{"formula": "Ca2SiSe4", "sg": "Pnma", "xc": "DFT (r2SCAN)", "magnetic moment [μB/atom]": 0.0}
{"formula": "Ge(111) surface with 2/3 ML H and 1/3 ML SH at a strain of −2%", "xc": "DFT (PBEsol)", "grafting energy [eV per site]": -0.116}
{"formula": "Ba1 Pt2 Zr1", "sg": "Pmmn, orthorhombic", "xc": "r2SCAN+rVV10", "formation energy [eV/atom]": -0.9}
{"formula": "Rb2Si3B2O10", "sg": "Cc", "xc": "DFT (r2SCAN)", "volume [Å³/atom]": 13}